First-principles data

## CaMgZn (#107)
HSE results
remark: doubtful: it relaxed to a cell whose proportions differ from the given one's by over 8%
calculated band-gap energy: 0.0 eV

## BaMg4Ge2Si (#123)
LDA (VWN)+SOC results
calculated band-gap energy: 0.0 eV

## ordered Mo0.5W0.5SeTe (#156)
r²SCAN+rVV10 results
calculated band-gap energy: 0.7 eV

## KSbO2 (#15)
DD-RSH-CAM results
calculated band-gap energy: 4.1 eV